Formula & Symmetry & Case & Method & Result \\
\hline
MgO & Fm-3m & Sc on Mg's site next to Sc on Mg's site, charge 0, spin 1, about D2h symmetry, nucleus: Mg with 6 O at 2.08 to 2.15 Å, 2.95 Å from the atom with the most spin, mean of 4 alike & HSE06 & CQ(²⁵Mg) -1.11 MHz; η 0.33; local spin population from Voronoi analysis 0.022 electrons; p-projected spin magnetization within the atom's PAW sphere 0.001 electrons; d contribution to the site's PAW-sphere spin magnetisation 0.002 electrons \\
h-boron nitride & No. 194 & Mg_B–O_N pair, at the measured lattice, charge +1, spin 1/2, about Cs symmetry, nucleus: Mg with 1 O at 1.95 Å and 3 N at 1.95 to 2.12 Å, part of the defect, 1.95 Å from the atom with the most spin & PBEsol on HSE06 geometries & CQ(²⁵Mg) -10.5 MHz; local spin population from Voronoi analysis 0.004 electrons \\